Computed values

| compound | symmetry | system | theory | result | experimental value |
|---|---|---|---|---|---|
| Li2KBO3 | Pmmn, No. 59 | - | DFT (r2SCAN) | density 2.26 g/cm³; energy above competing phases 14 meV/atom; cohesive energy 4.99 eV/atom | Li2KBO3 (Pnma): density 2.25 g/cm³ (single crystal, calculated from the measured cell, X-ray diffraction) |
| MgCu2SiSeS3 | Cm, No. 8 | - | DFT (r2SCAN) | volume 19.4 Å³ per atom | - |
| calcium gold arsenide Ca2Au3As | Fmmm, No. 69 | (101) face | DFT (r2SCAN) | surface energy 0.78 J/m² | - |
| GdMg2Au | Cmcm | (130) surface | DFT (r2SCAN) | work function 3.59 eV | - |
| pentatungsten trisilicide (W5Si3) | I4/mcm, No. 140 | (101) face | DFT (r2SCAN) | work function 4.68 eV | - |
| nickel boride Ni4B3 | Pnma, No. 62 | - | DFT (r2SCAN) | formation energy -0.28 eV per atom | formation enthalpy -179.1 kJ/mol (orthorhombic, 298 K) |
| lanthanum nickel antimonide La2NiSb2 | P63/mmc, No. 194 | - | DFT (r2SCAN) | net magnetic moment 0.00 μB per atom | - |
| iron boride Fe5B2 | C2/c, No. 15 | - | DFT (r2SCAN) | largest atomic moment 2.55 μB; magnetisation 1.98 T; size of the spin polarisation at Fermi level 30 %; lead of parallel spins over the best other order 157 meV per magnetic atom | - |